Simulation summary

According to r2SCAN+rVV10, Rb3HTe [Pm-3m] has a shear modulus of 12 GPa and a Young's modulus of 28 GPa.

According to r²SCAN, Co5Ni2Pt5 [P4/mmm, #123] has a shear modulus of 93 GPa and a Young's modulus of 242 GPa.